compound, system, functional, remark, "molecular E_ads, negative for exothermic adsorption [eV]"
a-SiO₂ slab with 4.1 surface OH per nm², "Mo(CO)6 adsorbed on a full inhibitor layer of 1,3-dimethylimidazol-2-ylidene (bound by IMe + H* → C5H9N2*; 0.7 per nm²), 1.45 nm² cell", ωB97M-V//r²SCAN+rVV10, not checked against measurements; one patch of a glass that a learned potential made; the slab has a lower form, -0.64